First-principles data

| Compound | Space group | Case | Method | Remark | Result |
|---|---|---|---|---|---|
| HgZn3S3Te | Cm | neutral S vacancy (site 3 of 3), 32-atom cell, from the pure elements | DFT (LDA) | doubtful: it includes the strain energy of another functional's geometry | formation enthalpy 3.69 eV |
| Ba2Nb5O9 | P4/mmm | O-site F (site 4 of 4), 1-in-18 replacement | SevenNet-l3i5 (machine-learned potential) | - | ΔE_sub 0.69 eV |
| ordered Ta0.25Nb0.75NiSi | Pm | - | DFT-r2SCAN | - | average volume per atom 13.4 A^3/atom |
| Y4Zn2Ge2AsN7 | P1 | intermediate defect pair | DD-r²SCANH | doubtful: the cells may differ in a second way, such as a distortion that only some of them made, so their differences needn't come from the stated change | calculated largest energy gap near the Fermi level 2.301 eV; calculated HOMO-LUMO gap 2.301 eV |
| Sc4BiSe3 | I4/mmm | - | DFT-PBEsol | - | formation enthalpy -1.39 eV atom⁻¹ |
| D03-ordered Fe3Al | - | Al-site Ge, 1-in-8 replacement | PBEsol+DMFT | - | maximum PM-phase persistent d-shell moment 2.307 μB; largest instantaneous d-shell moment m_inst 2.602 μB |
| Zr4CuSe4S4 | F-43m | (001) surface, 15.6 Å thin film | DFT-HSE06 | - | calculated electronic band gap 0.00 eV |
| Zn4O3S | I-42m | (100) surface, 11.9 Å thin film | DFT-HSE06 | - | calculated electronic band gap 1.10 eV |